AM05 gives Ge3Sn4 (C2/m) (remark: doubtful: it includes the strain energy of another functional's geometry) an energy difference ΔE with respect to the P-3m1 phase of 11.24 meV/atom.

PET-OMat-S+D3(BJ) (machine-learned potential) predicts that wurtzite MgTe has an energy difference ΔE with respect to the P-3m1 phase of -45.63 meV/atom.

SevenNet-l3i5+D3(BJ) (machine-learned potential) gives Sc2CI2 (R-3m) (started as R-3m) an energy difference ΔE with respect to the P-3m1 phase of -1.21 meV/atom.

RPA@r2SCAN gives Au₃In₂ (R-3m) an energy difference ΔE with respect to the P-3m1 phase of 80.33 meV/atom.

DFT-HSE06 predicts that Zn2InSb2 (I4/mmm) (remark: doubtful: it includes the strain energy of another functional's geometry) has an energy difference ΔE with respect to the P-3m1 phase of 72.12 meV/atom.

MS0 predicts that Ti₆In₂O (Fm-3m) (remark: doubtful: it includes the strain energy of another functional's geometry) has an energy difference ΔE with respect to the P-3m1 phase of 13.91 meV/atom.

vdW-DF3-opt1 gives MoCoGaC (P-6m2) (remark: doubtful: it includes the strain energy of another functional's geometry) an energy difference ΔE with respect to the P-3m1 phase of 11.06 meV/atom.

SCAN+rVV10 predicts that ZnAs₂ (I4₁22) has an energy difference ΔE with respect to the P-3m1 phase of -214.9 meV/atom.

HSE12s gives MgIr2Sn2 (P4/nmm) an energy difference ΔE with respect to the P-3m1 phase of 205.5 meV/atom.

DFT (LDA) predicts that TiCuB (R-3m) (remark: doubtful: it includes the strain energy of another functional's geometry) has an energy difference ΔE with respect to the P-3m1 phase of 15.72 meV/atom.

BEEF-vdW predicts that Ag₃In₂ (Fddd) (remark: doubtful: it includes the strain energy of another functional's geometry) has an energy difference ΔE with respect to the P-3m1 phase of 5.59 meV/atom.

DFT-r2SCAN predicts that NiO2 (Fm-3m) (remark: doubtful: it includes the strain energy of another functional's geometry) has an energy difference ΔE with respect to the P-3m1 phase of 520.0 meV/atom.